Compound  System  Method  Remark  Desorption energy of the volatile etch product [eV]
LaCl3(10-10)  reaction La(acnac)2* + Cl* → La vacancy + LaCl(acnac)2(g) (acnac = 4-iminopent-2-en-2-olate) at a top La atom (originally bonded to 8 Cl), 1.96 nm² cell  HSE06-D3(BJ)//r2SCAN+rVV10  not checked against measurements  4.94